1. VAg₂RbSe₃S (P1, no. 1): G0W0@r2SCAN (with r2SCAN's spin-orbit coupling added) theoretical minimum direct band gap (G0W0+SOC) 2.02 eV, theoretical E_g,dir − E_g (G0W0+SOC) 0.25 eV
2. AuI (P3₂21, no. 154): r2SCAN modulus of elasticity in shear 3 GPa, Young modulus 8 GPa
3. SbPO4 (P21/m): the RPA on parting layers (on PBEsol's orbitals, with r2SCAN+rVV10's spacing and relaxation) E_exf (RPA) 28.7 meV/Å²
4. W₁₂Po₂Se₁₁S₁₁ (Cm, no. 8): r2SCAN+D4 magnetic moment per atom 0.00 μB per atom
5. Ti₂HfCr₃In₂Tl₄Se₁₆ (C2, no. 5): r2SCAN modulus of elasticity in shear 12 GPa, Young modulus 33 GPa
6. Ni3InSbS2 (R-3m): r2SCAN magnetic moment per atom 0.00 μB per atom
7. LaPaNi2Si2 (P-3m1): r2SCAN average volume per atom 19.1 A^3/atom
8. Ti₃Fe₂O₉ (C2/c, no. 15): r2SCAN theoretical band gap 1.88 eV
9. Y₃Ge₄Br (Pmmn, no. 59): r2SCAN+rVV10 average volume per atom 22.3 A^3/atom
10. CrGaS₃ (P3c1, no. 158): HSE06 theoretical minimum vertical gap between the valence and conduction bands 2.45 eV
11. SnGa₂ZnN₄ (Pmn2₁, no. 31), V_N defect: a hydrogen-like model (on r2SCAN's band mass) (remark: a hydrogen-like estimate) depth of the defect donor level from the conduction band edge (HSE06 hybrid functional) 0.02 eV
12. TmBa₂₆O₂₆N (I4mm, no. 107): r2SCAN0 (remark: 4f levels left out) theoretical band gap 3.05 eV